ZnLi3 in #166 was studied in r2SCAN, for the best-conducting or the mean polarisation, where its lowest plasmon energy (best-conducting or mean polarization) equals 2.89 eV. Pt3CaP in #129 (wavelength: 800, thickness: 10) was studied in PBEsol, for the best-conducting or the mean polarisation, where its lowest plasmon energy (best-conducting or mean polarization) equals 13.36 eV. Within r2SCAN+rVV10, for the best-conducting or the mean polarisation, Pt3CoK2Te6 in #164 is found to have a lowest plasmon energy (best-conducting or mean polarization) of 12.30 eV. Within r2SCAN+rVV10, for the best-conducting or the mean polarisation, HfKSeS in #11 is found to have a lowest plasmon energy (best-conducting or mean polarization) of 1.63 eV. CaTe3 in #123 was studied in r2SCAN+rVV10, for the best-conducting or the mean polarisation, where its lowest plasmon energy (best-conducting or mean polarization) equals 3.21 eV. PdBaGe3 in #107 was studied in r2SCAN, for the best-conducting or the mean polarisation, where its lowest plasmon energy (best-conducting or mean polarization) equals 12.72 eV. AlRh2Si in #225 was studied in r2SCAN, for the best-conducting or the mean polarisation (remark: above a zero of ε1 at 1.92 eV that is too damped to count), where its lowest plasmon energy (best-conducting or mean polarization) equals 21.72 eV. Within PBE, for the best-conducting or the mean polarisation, Cu2ScLi in #225 (wavelength: 633, thickness: 10) is found to have a lowest plasmon energy (best-conducting or mean polarization) of 12.05 eV. Within r2SCAN, for the best-conducting or the mean polarisation, LiMg2Pt2P2 in P-4m2 (remark: above a zero of ε1 at 1.30 eV that is too damped to count) is found to have a lowest plasmon energy (best-conducting or mean polarization) of 18.61 eV. Within PBEsol, for the best-conducting or the mean polarisation, CdCs6C48 in #65 (wavelength: 633, thickness: 10) is found to have a lowest plasmon energy (best-conducting or mean polarization) of 2.19 eV. Within r2SCAN+rVV10, for the best-conducting or the mean polarisation, HfSiSe (hafnium silicon selenide) in #129 is found to have a lowest plasmon energy (best-conducting or mean polarization) of 20.67 eV. Within r2SCAN, for the best-conducting or the mean polarisation, HgLi2Na6 in #139 is found to have a lowest plasmon energy (best-conducting or mean polarization) of 6.75 eV. Within r2SCAN, for the best-conducting or the mean polarisation, LiMgGa in P3m1 is found to have a lowest plasmon energy (best-conducting or mean polarization) of 12.46 eV. CuZr2 in #139 was studied in r2SCAN+rVV10, for the best-conducting or the mean polarisation, where its lowest plasmon energy (best-conducting or mean polarization) equals 15.41 eV. Al2Pd2Ba in #129 (wavelength: 532, thickness: 10) was studied in PBEsol, for the best-conducting or the mean polarisation, where its lowest plasmon energy (best-conducting or mean polarization) equals 11.35 eV. SrSbI in #129 was studied in r2SCAN+rVV10, for the best-conducting or the mean polarisation, where its lowest plasmon energy (best-conducting or mean polarization) equals 2.48 eV. Within r2SCAN, for the best-conducting or the mean polarisation, BaIn6 in R-3m is found to have a lowest plasmon energy (best-conducting or mean polarization) of 10.85 eV. Within r2SCAN, for the best-conducting or the mean polarisation, ZnCu3S8 in #148 is found to have a lowest plasmon energy (best-conducting or mean polarization) of 1.66 eV. Within r2SCAN+rVV10, for the best-conducting or the mean polarisation, Y2C (yttrium hypocarbide) in #227 is found to have a lowest plasmon energy (best-conducting or mean polarization) of 12.67 eV. HgMg2Sr2 in #71 was studied in r2SCAN, for the best-conducting or the mean polarisation, where its lowest plasmon energy (best-conducting or mean polarization) equals 8.93 eV. Within r2SCAN, for the best-conducting or the mean polarisation, SnGa3Ba in #107 is found to have a lowest plasmon energy (best-conducting or mean polarization) of 11.87 eV. ZrTlTe3 in #59 was studied in r2SCAN+rVV10, for the best-conducting or the mean polarisation, where its lowest plasmon energy (best-conducting or mean polarization) equals 15.62 eV. NaNb2S4 in Pmm2 was studied in r2SCAN+rVV10, for the best-conducting or the mean polarisation, where its lowest plasmon energy (best-conducting or mean polarization) equals 0.93 eV. Within r2SCAN+rVV10, for the best-conducting or the mean polarisation, Nb2PbCCl2 in #164 is found to have a lowest plasmon energy (best-conducting or mean polarization) of 8.65 eV. LuPdIn in P-62m was studied in r2SCAN, for the best-conducting or the mean polarisation, where its lowest plasmon energy (best-conducting or mean polarization) equals 6.82 eV. Within r2SCAN, for the best-conducting or the mean polarisation, BiTl2Na in #225 (remark: above a zero of ε1 at 0.16 eV that is too damped to count) is found to have a lowest plasmon energy (best-conducting or mean polarization) of 10.85 eV. BaNbS3 in P63/mmc was studied in r2SCAN+rVV10, for the best-conducting or the mean polarisation, where its lowest plasmon energy (best-conducting or mean polarization) equals 1.27 eV. Within r2SCAN, for the best-conducting or the mean polarisation, BiTh2SbN2 in Pccm (wavelength: 1064, thickness: 10) is found to have a lowest plasmon energy (best-conducting or mean polarization) of 14.41 eV. Within r2SCAN, for the best-conducting or the mean polarisation, SnPt3Mg3Ge2 in #119 is found to have a lowest plasmon energy (best-conducting or mean polarization) of 16.00 eV. Li2CaMg2Cd5 in P4/mmm (wavelength: 300, thickness: 10) was studied in PBEsol, for the best-conducting or the mean polarisation, where its lowest plasmon energy (best-conducting or mean polarization) equals 8.46 eV. Within PBEsol, for the best-conducting or the mean polarisation, GaInLi in #51 (wavelength: 250, thickness: 10) is found to have a lowest plasmon energy (best-conducting or mean polarization) of 11.87 eV. In5MgLi in #123 was studied in r2SCAN, for the best-conducting or the mean polarisation, where its lowest plasmon energy (best-conducting or mean polarization) equals 11.43 eV.